[PBEsol] AlB2-type yttrium diboride in P6/mmm, (0001) biaxial strain, ε = -1.2%: basal-plane ρλ = 9.590 10⁻¹⁶ Ω m², ρ × λ parallel to the c axis = 13.85 10⁻¹⁶ Ω m², energy relative to the unstrained structure = 4.411 meV/atom, mean in-plane stress σ∥ (positive = tensile) = -4.859 GPa
[r2SCAN] 3R-CaSi2 in R-3m: basal-plane ρλ = 50.61 10⁻¹⁶ Ω m², ρ × λ parallel to the c axis = 48.15 10⁻¹⁶ Ω m²
[AM05] WC-type molybdenum phosphide, under 4 GPa: basal-plane ρλ = 12.31 10⁻¹⁶ Ω m², ρ × λ parallel to the c axis = 8.850 10⁻¹⁶ Ω m²
[PW91] β-tin in I4_1/amd, under 2 GPa: basal-plane ρλ = 7.895 10⁻¹⁶ Ω m², ρ × λ parallel to the c axis = 9.465 10⁻¹⁶ Ω m²